Computed values

Formula & Space group & System & experiment & Method & Remark & Result \\
\hline
Al4SbAs3 & P-43m, no. 215 & - & - & PBE & - & formation enthalpy -0.4 eV atom⁻¹ \\
Al2AsN & P4/mmm & - & - & PBE & doubtful & DOS within ~0.4 eV of EF 0.158 states/eV per atom \\
magnesium germanium nitride & P3m1, no. 156 & (11-20)-oriented surface, 4.9 Å slab & - & PBE & - & ⟨dNN⟩ 1.871 angstrom; film thickness t from the outermost nuclear positions 3.545 angstrom; separation of the closest pair of atoms 1.761 angstrom \\
VNbO4 & I41md & (110) surface, 9.4 Å film & - & r2SCAN & - & specific surface energy 1.1 J/m² \\
Pb2SSe & R-3m & P substituting for S, 25% P & - & PBEsol & - & lattice constant a 4.214 angstrom; c lattice constant 20.73 angstrom; average bond length at the dopant site (6 nearest neighbors) 2.907 angstrom; volumetric strain based on volume per atom -1.462 % \\
BaSrMn2O6 & P-6m2, no. 187 & - & - & LDA+U & not the ground state & largest atomic spin magnetic moment 2.942 μ_B \\
Li2TaNbO6 & R3 & - & - & PBEsol & - & polycrystalline shear modulus in the Voigt-Reuss-Hill approximation 76.82 GPa; Young's modulus E in the Hill approximation 190.2 GPa; mixing energy relative to LiTaO3 and LiNbO3 in the R3c structure 1.646 meV atom⁻¹; Poisson's ratio (Voigt–Reuss–Hill average) 0.238; aggregate compressional wave velocity VP 6.069 km/s; transverse acoustic velocity vT in polycrystalline form 3.559 km/s \\
Y2Sc2InN5 & C2/m & neutral Sc-on-Y antisite, 30-atom cell, from the pure elements & - & r2SCAN & doubtful: it includes the strain energy of another functional's geometry & defect formation energy -0.2 eV \\
HZO & P2_1/m, no. 11 & (010)-oriented surface, 7.1 Å slab & - & r2SCAN & - & EA 2.0 eV \\
lanthanum aluminate & I4/mcm, no. 140 & (100)-oriented surface, 10.8 Å slab & - & PW91 & - & ionization potential (IP) 6.2 eV \\
lutetium oxyfluoride & R-3m, no. 166 & (0001)-oriented surface, 12.4 Å slab & - & LAK & - & calculated minimum direct band gap 5.207 eV \\
tetragonal tungsten disilicide & I4/mmm, no. 139 & (001)-oriented surface, 7.9 Å slab & WSi2 (I4/mmm): work function 4.62 eV & PBE & - & electron work function 4.5 eV \\
sodium & Pm-3n, no. 223 & (001)-oriented surface, 10.8 Å slab & - & PBE & doubtful & ⟨dNN⟩ 3.416 angstrom; separation of the closest pair of atoms 3.317 angstrom \\
CdHg2Zn2Te5 & Imm2, no. 44 & neutral Te monovacancy (next to 4 Zn), 30-atom supercell, referenced to the pure elements & - & PBEsol & - & defect formation energy 3.1 eV \\
Li6SbAs & R-3m, no. 166 & neutral Li monovacancy (next to 1 As, 4 Li and 3 Sb), 32-atom supercell, referenced to the pure elements & - & AM05 & - & defect formation energy 1.1 eV \\
IrPd2Ni5Si8 & Pm & - & - & PBE & - & formation enthalpy -0.5 eV atom⁻¹ \\
SiGe & Pmma, no. 51 & (001)-oriented surface, film thickness: 11.1 Å, termination: H & Si0.5Ge0.5 (alloy, amorphous): optical gap 1.45 eV (film, hydrogenated a-Si,Ge:H, about 50 at.% Ge, glow discharge, Tauc plot) & HSEsol & - & calculated VBM–CBM gap 1.8 eV \\
B2 TiZn & Pm-3m, no. 221 & (110)-oriented surface, 13.2 Å slab & - & PBE+D2 & doubtful: it includes the strain energy of another functional's geometry & specific surface energy 2.3 J/m² \\
CdZnTe2 & R3m, no. 160 & (11-20)-oriented surface, 6.6 Å slab & - & HSE06@PBE & - & ionization potential (IP) 5.7 eV \\
GeSiN2O & P2_1, no. 4 & (001)-oriented surface, 4.8 Å slab & - & WC & - & ionization potential (IP) 6.5 eV \\
CdZn4S5 & R3m & (11-20) surface, 5.8 Å film & - & PBE & doubtful: it includes the strain energy of another functional's geometry & specific surface energy 0.5 J/m² \\
Au2CuSn & P4mm & (110) surface, 7.5 Å film & - & r2SCAN & doubtful: it includes the strain energy of another functional's geometry & specific surface energy 0.5 J/m² \\
SrCaTi2O6 & I-42m, no. 121 & - & - & PET-MAD-S 1.6 (machine-learned potential) & doubtful: the cell and its end members may not have kept one structure & mixing energy relative to SrTiO3 and CaTiO3 in the I4/mcm structure 7.721 meV atom⁻¹ \\
CoNiGeSi & P2_1/m, no. 11 & (001)-oriented surface, 17.5 Å slab & - & PBEsol & - & DOS within ~0.2 eV of EF 0.454 states/eV per atom \\